First-principles data

AuO [P42/mmc, no. 131] by PET-OMAD-S (machine-learned potential) → mean atomic volume 14.7 A^3/atom
C2SiTi [P3m1, no. 156] by N12 → compression modulus 185 GPa